Computed values

Q: What does r²SCAN give for GdNiO3 (Pnma)?
A: The K$_{0}$ is 191 GPa.